rutile tin(IV) oxide (P4$_2$/mnm, no. 136) (ε$_{biax}$ = +1% in the (100) plane) was studied in rigid-ion Morse (force field), where its strain energy per atom equals 2.386 meV per atom and its mean in-plane stress (negative in compression) equals 3.167 GPa.